According to PET-OMat-S (machine-learned potential), TiCu2 in P6/mmm has an E_f of -0.12 eV per atom.

At the HSE06 level, ordered Ta0.5Nb0.5 in R-3m shows an E_f of 0.05 eV per atom.

According to r²SCAN, SrPdAu4 in P-6m2 has an E_f of -0.54 eV per atom.

When RuSi2 (phase not stated) is measured, the formation enthalpy is -16 kcal/mol (298 K). According to LDA, RuSi2 in P4/mmm has an E_f of -0.45 eV per atom.

According to PBEsol, Ta2WAl in P4/mmm has an E_f of -0.11 eV per atom.

At the HSE06 level, Nb6TlIn in Pm-3 (1 + 1 superlattice) (remark: doubtful: it includes the strain energy of another functional's geometry) shows an E_f of 0.03 eV per atom.

According to SevenNet-0 (machine-learned potential), La2Ni2SnSiN2 in P2_1/m (superlattice with 2/2 periodicity) has an E_f of -0.79 eV per atom.

According to r²SCAN, Rh3Ir in I4/mmm has an E_f of -0.02 eV per atom.

At the PBEsol level, Mg2STe in I-42d shows an E_f of -1.10 eV per atom.

At the PBEsol level, Sc2Pt2Pd2ZnCd in P-4m2 (superlattice with 1/1 periodicity) shows an E_f of -0.85 eV per atom.

At the revTPSS level, CuAlBr4 in I-4 (remark: doubtful: it includes the strain energy of another functional's geometry) shows an E_f of -0.88 eV per atom.

According to PET-OMat-S (machine-learned potential), Hf4Ni in I4/mmm has an E_f of -0.16 eV per atom.

According to LDA, YLuTa2S8 in P2/m (superlattice with 2/2 periodicity) (remark: doubtful: it includes the strain energy of another functional's geometry) has an E_f of -1.43 eV per atom.

According to SevenNet-0 (machine-learned potential), TbYCuInC in Pmmm (3 + 3 superlattice) has an E_f of -0.28 eV per atom.

According to r2SCAN+rVV10, an isolated sheet of MnSeTe has an E_f of -0.46 eV per atom.

At the PBEsol level, SrO4 in P2/m (remark: doubtful: a reported test of magnetic order or of stability may not show what is said of it) shows an E_f of -1.05 eV per atom.